Q: What does DFT (r2SCAN) give for Cd₂P₃I (space group C2/c)?
A: The elastic modulus c11 is 96.1 GPa, the elastic modulus c12 is 45.2 GPa, the elastic modulus c13 is 23.8 GPa, the elastic modulus c22 is 96.5 GPa, the elastic modulus c23 is 29.2 GPa and the elastic modulus c33 is 85.2 GPa.

Q: What does DFT (r2SCAN) give for Fe₅SrAs₃ (space group Cmcm)?
A: The Sr 4d projected DOS at the Fermi level (states/eV per Sr atom) is 0.23, the Fe 3d projected DOS at the Fermi level (states/eV per Fe atom) is 0.36, the As 4s projected DOS at the Fermi level (states/eV per As atom) is 0.010 and the As 4p projected DOS at the Fermi level (states/eV per As atom) is 0.12.

Q: What does DFT (r2SCAN) give for ZnCuNiLa (space group R3m)?
A: The V_zz(Zn) is 8.90 ×10²¹ V/m², the asymmetry parameter η of the Zn EFG tensor is 0.00, the unsigned quadrupole coupling constant (QCC) of Zn is 26.3 MHz and the highest Zn NQR frequency is 7.88 MHz.

Q: What does r²SCAN+rVV10 give for HfAgRbSeS₂ (space group P2₁/m)?
A: The volume is 24.5 A^3/atom.